DFT results

At the r2SCAN+U level, PaMo5O16 (space group #3) shows a cell volume per atom of 13.4 Å³/atom. According to r2SCAN+rVV10, CsBiSn2Br8 (space group #2) has a cell volume per atom of 36.5 Å³/atom. At the r2SCAN+rVV10 level, K2RaCl4 (space group #63) shows a cell volume per atom of 32.8 Å³/atom. According to r2SCAN meta-GGA, Sc2HfNb3N6 (space group #12) has a cell volume per atom of 11.0 Å³/atom.